Computed values

GGA-PBEsol predicts that orthorhombic Cu1 O2 Sn1 (space group Imma, orthorhombic) (+1% biaxial strain in the (100) plane) has a volume of 17.0 Å³ per atom.

EAM (force field) gives β-cobalt aluminide (at 2.5 GPa) a volume of 12.8 Å³ per atom.

MACE-MPA-0 (machine-learned potential) gives tetragonal Fe2 Pt3 (space group I4/mmm, tetragonal) a volume of 14.4 Å³ per atom.

GGA-PBEsol predicts that rhombohedral Ge2 Sb1 V1 (space group R3m, rhombohedral) (+1.6% biaxial strain in the (0001) plane, other dimensions held) has a density of states within about 0.2 eV of the Fermi level of 0.787 states/eV per atom, a mean Fermi velocity of 2.433 10⁵ m/s, an energy relative to the unstrained cell of 4.449 meV/atom and a mean in-plane stress, positive in tension of 2.321 GPa.